Calculated properties

According to r2SCAN meta-GGA, Hf3Zn7Al2 in R-3m has a resistivity times mean free path along worst axis of 28.0 ×10⁻¹⁶ Ω m² and a spin polarisation of current of 2 %.

According to r2SCAN meta-GGA, LaAgZn3 in Cmcm has an elastic constant (C44) of 31.8 GPa, an elastic constant (C55) of 19.6 GPa and an elastic constant (C66) of 15.9 GPa.

At the r2SCAN meta-GGA level, KAgPb2 in Cmcm shows a volume of 30.4 Å³/atom.

According to r2SCAN meta-GGA, Ba2AcNpO6 in P21/c has an energy of formation of -3.35 eV/atom.